Calculated properties

Q: What does r2SCAN give for Ba4Co2Ag2CN (I4/mmm)?
A: The calculated band gap is 0.00 eV.

Task: estimate the HSE06 result for ZrTi2Pt3Si3 (P3m1).
Answer: calculated band gap 1.76 eV

Task: estimate the r2SCAN result for CdSe (P42/mnm) (+2.4% shear strain between [110] and [001]).
Answer: calculated band gap 1.18 eV
Experiment gives unstrained CdSe (wurtzite, P63mc) a band gap of 1.75 eV (298 K).

Task: estimate the MS0 result for CsKNa2Te2 (P4mm).
Answer: calculated band gap 2.63 eV

Task: estimate the r2SCAN result for TaNi5 (Cmmm).
Answer: calculated band gap 0.00 eV

Task: estimate the PBEsol+SOC result for antifluorite Mg2C.
Answer: calculated band gap 0.68 eV

Task: estimate the HSE03 result for BaInBO3F2 (P63/m).
Answer: calculated band gap 5.25 eV

Q: What does r2SCAN+SOC give for PtPd2Al (P4/mmm)?
A: The calculated band gap is 0.00 eV.

Task: estimate the evGW0@r2SCAN result for Rb2NaInI2Cl2 (P2/m).
Answer: calculated band gap 5.41 eV

Q: What does evGW0@r2SCAN give for BN (Fmm2)?
A: The calculated band gap is 5.33 eV.
When BN (hexagonal, P63/mmc) is measured, the band gap is 5.96 eV (indirect).

Task: estimate the PBEsol result for Li2NbSbO6 (R-3).
Answer: calculated band gap 2.85 eV

Task: estimate the HSE06 result for SrCuF4 (I4/mcm).
Answer: calculated band gap 5.26 eV